Crystal & Space group & System & Method & Trap level E$_t$ − E$_v$ (2+/+) [eV] & Trap depth E$_c$ − E$_t$ (2+/+) [eV] & Trap level E$_t$ − E$_v$ (+/0) [eV] & Trap depth E$_c$ − E$_t$ (+/0) [eV] \\
\hline
In$_3$BiS$_4$ & #9 & indium-on-bismuth antisite defect & DD-RSH-CAM & 1.22 & 0.04 & 1.25 & 0.01 \\